We ran r²SCAN on Ca$_{6}$CoGaLu$_{4}$Ni$_{15}$Si$_{3}$ [P$\bar{1}$] and found that its bulk modulus B is 109 GPa.

When AlCu$_{2}$O$_{4}$ [Fd$\bar{3}$m] is calculated with r²SCAN, the mean atomic volume is 9.7 A^3/atom.

We ran HSE on InMgS$_{4}$Sc [P$\bar{4}$m2] and found that its theoretical smallest direct band-gap energy E$_{g}$,dir is 3.03 eV and its theoretical band gap including spin-orbit coupling is 2.97 eV.

When the (110) surface of RhPdAuIn2 [Cmmm] is calculated with r²SCAN, the surface formation energy is 1.16 J m-2.

We ran r2SCAN+rVV10 on HgMg$_{2}$S$_{5}$Zn$_{2}$ [C2] and found that its mass density is 4.15 g/cm³, its decomposition energy ΔE$_{d}$ (compound minus competing phases) is 40 meV atom⁻¹ and its E$_{coh}$ per atom is 3.38 eV/atom.

We ran r²SCAN on B82-AlZr$_{2}$ [P6$_{3}$/mmc] and found that its E$_{f}$ is -0.39 eV/atom.

We ran GGA-PBEsol on TaNb2N3 [P-6m2] and found that its net magnetic moment μ is 0.00 μB/atom.

When the (111) surface plane of FeIrTa$_{6}$ [Pm$\bar{3}$] is calculated with r²SCAN, the surface formation energy is 2.85 J m-2.

When CuNi$_{4}$Si$_{7}$Zn [Imma] is calculated with r²SCAN, the shear modulus of elasticity is 52 GPa and the elastic modulus (E) is 140 GPa.

We ran r2SCAN+rVV10 on Mg$_{2}$N$_{4}$SbY [P2/c] and found that its shear modulus of elasticity is 127 GPa and its elastic modulus (E) is 306 GPa.

When BFe$_{3}$Zn$_{2}$ [P4$_{1}$32] (elements: metals) is calculated with r²SCAN, the ΔE for the lowest-energy site swap of two unlike atoms is 1.23 eV.

We ran r2SCAN+rVV10 on Ac5Sb4F3 [C2] and found that its net magnetic moment μ is 0.00 μB/atom.

When ScGe2 [Cmcm] is calculated with GGA-PBEsol, the bulk modulus B is 89 GPa.

When Re16CuB24 [P-3m1] is calculated with r²SCAN, the net magnetic moment μ is 0.00 μB/atom.

When IrMnTe$_{4}$ [P$\bar{3}$m1] is calculated with GGA-PBEsol, the shear modulus of elasticity is 24 GPa and the elastic modulus (E) is 62 GPa.

We ran r²SCAN on the (0001) surface plane of InNb$_{3}$O$_{6}$ [P$\bar{6}$2m] (remark: may be polar) and found that its surface formation energy is 0.19 J m-2.

When EuF$_{4}$K [Pnma] is calculated with HSE, the theoretical smallest direct band-gap energy E$_{g}$,dir is 4.98 eV.

We ran GGA-PBEsol on the (111) surface of Ti13Pt19N6 [Pm-3m] and found that its surface formation energy is 1.92 J m-2.

When TaNi2Pd [I4/mmm] is calculated with r²SCAN, the net magnetic moment μ is 0.00 μB/atom.

When CoTe$_{2}$ [Pbcn] is calculated with r²SCAN, the maximum magnetic moment on an individual atom is 1.12 Bohr magnetons, the saturation magnetisation μ_0M_s is 0.17 T, the absolute spin polarisation at the Fermi level is 95 % and the energy of the lowest non-ferromagnetic order relative to the ferromagnetic state is 59 meV per magnetic atom.

We ran r2SCAN+rVV10 on Be$_{4}$Li$_{7}$Mo$_{9}$N$_{36}$Si$_{14}$ [Cm] and found that its mean atomic volume is 9.5 A^3/atom.

When the (0001) surface plane of Hf$_{5}$In$_{3}$N$_{3}$ [R3m] is calculated with r²SCAN, the surface formation energy is 0.85 J m-2.

When BGa$_{3}$N$_{4}$ [Cm] is calculated with r2SCAN+rVV10, the net magnetic moment μ is 0.00 μB/atom.

We ran r²SCAN on B$_{7}$Cd$_{3}$Ti$_{4}$Zn [P$\bar{3}$m1] and found that its E$_{f}$ is -0.78 eV/atom.